{"compound": "tetragonal S1 Si1 Zr1", "space_group": "P4/nmm", "system": "neutral interstitial sulfur, under -2.4% of biaxial strain in the (001) plane, 24-atom cell, from the pure elements", "method": "GGA-PBE", "remark": "doubtful: it includes the strain energy of another functional's geometry", "defect formation energy [eV]": 5.96}
{"compound": "Mo1 S6 W2", "system": "neutral vacant sulfur site (next to 3 W) in a sheet, 27-atom cell, from the pure elements", "method": "GGA-PBE", "remark": "doubtful: it includes the strain energy of another functional's geometry", "defect formation energy [eV]": 2.63}
{"compound": "tetragonal ordered In0.25Ga0.25Al0.5N", "space_group": "P-42m", "system": "neutral gallium on the indium site, 32-atom cell, from the pure elements", "method": "PET-OMat-S (machine-learned potential)", "defect formation energy [eV]": -1.42}
{"compound": "trigonal Ni1 Pd1 Si1", "space_group": "P31m", "system": "neutral silicon on the nickel site, 27-atom cell, from the pure elements", "method": "r²SCAN", "remark": "doubtful: it includes the strain energy of another functional's geometry", "defect formation energy [eV]": 2.84}
{"compound": "AgGa2", "space_group": "P4/mmm", "system": "neutral Ag vacancy, 24-atom cell, Ga-rich", "method": "DFT-LDA", "remark": "doubtful: it includes the strain energy of another functional's geometry", "defect formation energy [eV]": 0.78}
{"compound": "tetragonal As1 B2 P1", "space_group": "P-4m2", "system": "neutral vacant boron site, 32-atom cell, from the pure elements", "method": "SCAN", "remark": "doubtful: it includes the strain energy of another functional's geometry", "defect formation energy [eV]": 3.44}
{"compound": "trigonal Ca2 H1 N1", "space_group": "P-3m1", "system": "neutral vacant nitrogen site, 36-atom cell, from the pure elements", "method": "GGA-PBE", "remark": "doubtful: it includes the strain energy of another functional's geometry", "defect formation energy [eV]": 3.13}
{"compound": "monoclinic ordered Ga0.5Al0.5As", "space_group": "Cm", "system": "neutral vacant arsenic site (site 2 of 6), 36-atom cell, from the pure elements", "method": "PBEsol+D3(BJ)", "remark": "doubtful: it includes the strain energy of another functional's geometry", "defect formation energy [eV]": 3.81}
{"compound": "HfZrS3Se", "space_group": "P3m1", "system": "neutral S vacancy (site 2 of 3), 24-atom cell, from the pure elements", "method": "r²SCAN+D3(BJ)", "defect formation energy [eV]": 4.72}
{"compound": "orthorhombic Mo1 Si6 W2", "space_group": "Fmmm", "system": "neutral silicon on the tungsten site, 27-atom cell, from the pure elements", "method": "GGA-PBE", "remark": "doubtful: it includes the strain energy of another functional's geometry", "defect formation energy [eV]": 4.59}
{"compound": "rhombohedral Al1 Ga1 Mg1 O4", "space_group": "R3m", "system": "neutral vacant oxygen site (next to 1 Ga and 3 Mg), 28-atom cell, from the pure elements", "method": "GGA-PBEsol", "defect formation energy [eV]": 5.56}
{"compound": "tetragonal ordered In0.2Ga0.8N", "space_group": "I-4", "system": "neutral vacant nitrogen site (next to 3 Ga and 1 In), 30-atom cell, from the pure elements", "method": "DFT-LDA", "remark": "doubtful: it includes the strain energy of another functional's geometry", "defect formation energy [eV]": 3.55}
{"compound": "ordered InAlSe1.5Te1.5", "system": "neutral tellurium on the selenium site (next to 1 Al and 2 In) in a sheet, 20-atom cell, from the pure elements", "method": "GGA-PBE", "defect formation energy [eV]": 0.60}
{"compound": "MoAlB MAB phase", "space_group": "Cmcm", "system": "neutral Al vacancy, 30-atom cell, from the pure elements", "method": "r²SCAN", "defect formation energy [eV]": 1.57}
{"compound": "ScInSi2O7", "space_group": "C2", "system": "neutral Si vacancy, 33-atom cell, from the pure elements", "method": "r²SCAN", "defect formation energy [eV]": 15.67}
{"compound": "rhombohedral ordered Ge0.9Sn0.1", "space_group": "R3m", "system": "neutral vacant germanium site (site 4 of 9), 30-atom cell, Sn-rich", "method": "GGA-PBE", "remark": "doubtful: it includes the strain energy of another functional's geometry", "defect formation energy [eV]": 1.88}
{"compound": "Mg2CdZnO4", "space_group": "Cm", "system": "neutral O vacancy (site 2 of 8), 32-atom cell, from the pure elements", "method": "r²SCAN", "defect formation energy [eV]": 4.46}
{"compound": "trigonal C6 Si5 Sn1", "space_group": "P3m1", "system": "neutral vacant tin site, 48-atom cell, from the pure elements", "method": "MACE-MPA-0+D3(BJ) (machine-learned potential)", "defect formation energy [eV]": 2.59}
{"compound": "Ge1 Sb2 Se1 Te3", "system": "neutral vacant germanium site in a sheet, 28-atom cell, from the pure elements", "method": "GGA-PBEsol", "remark": "doubtful", "defect formation energy [eV]": 1.44}
{"compound": "WMo3S8", "space_group": "Pmm2", "system": "neutral S vacancy (site 1 of 4), 24-atom cell, from the pure elements", "method": "r²SCAN+D3(BJ)-ATM", "defect formation energy [eV]": 3.41}
{"compound": "tetragonal C2 Hf3 N1", "space_group": "I4/mmm", "system": "neutral carbon on the nitrogen site, 30-atom cell, from the pure elements", "method": "PET-OMAD-S (machine-learned potential)", "defect formation energy [eV]": 1.95}
{"compound": "C1 I1 La1", "system": "neutral vacant iodine site in a sheet, 24-atom cell, from the pure elements", "method": "PET-OMat-S (machine-learned potential)", "defect formation energy [eV]": 2.45}
{"compound": "monoclinic Al2 In1 N6 Sc3", "space_group": "C2", "system": "neutral scandium on the aluminum site (site 2 of 2), 36-atom cell, from the pure elements", "method": "r²SCAN", "defect formation energy [eV]": -1.61}
{"compound": "trigonal Ni1 S1", "space_group": "P-3m1", "system": "neutral interstitial nickel, 36-atom cell, Ni-rich", "method": "MACE-MPA-0 (machine-learned potential)", "defect formation energy [eV]": 0.57}
{"compound": "trigonal Cd1 Hg1 Mg1 Se3", "space_group": "P3m1", "system": "neutral mercury on the magnesium site, 24-atom cell, from the pure elements", "method": "GGA-PBEsol", "defect formation energy [eV]": 2.07}
{"compound": "Y2ZnS4", "space_group": "Fd-3m", "system": "neutral S vacancy, 28-atom cell, from the pure elements", "method": "r²SCAN", "defect formation energy [eV]": 4.31}
{"compound": "Re2AlB2", "space_group": "Cmmm", "system": "neutral B vacancy, 25-atom cell, from the pure elements", "method": "GGA-PBEsol", "defect formation energy [eV]": -0.77}
{"compound": "monoclinic ordered HfS0.5Se0.5Te", "space_group": "Cm", "system": "neutral vacant sulfur site (site 1 of 2), 24-atom cell, from the pure elements", "method": "r²SCAN+D3(BJ)-ATM", "remark": "doubtful: it includes the strain energy of another functional's geometry", "defect formation energy [eV]": 4.85}
{"compound": "trigonal Al1 C2 Nb2 Ti1", "space_group": "P3m1", "system": "neutral vacant niobium site (site 1 of 4), 48-atom cell, from the pure elements", "method": "vdW-DF-cx", "remark": "doubtful: it includes the strain energy of another functional's geometry", "defect formation energy [eV]": 4.11}
{"compound": "Pb3SiGe2C6", "space_group": "P31m", "system": "neutral Pb vacancy, 36-atom cell, from the pure elements", "method": "MACE-MPA-0 (machine-learned potential)", "defect formation energy [eV]": 2.52}
{"compound": "trigonal Br2 Ge3 I4", "space_group": "P-3m1", "system": "neutral vacant iodine site (site 1 of 2), 36-atom cell, from the pure elements", "method": "MACE-MPA-0 (machine-learned potential)", "remark": "doubtful: it includes the strain energy of another functional's geometry", "defect formation energy [eV]": 1.80}
{"compound": "Bi2InSbTe6", "space_group": "Cm", "system": "neutral Te vacancy (site 1 of 6), 30-atom cell, from the pure elements", "method": "PET-OMat-S (machine-learned potential)", "remark": "doubtful: it includes the strain energy of another functional's geometry", "defect formation energy [eV]": 0.73}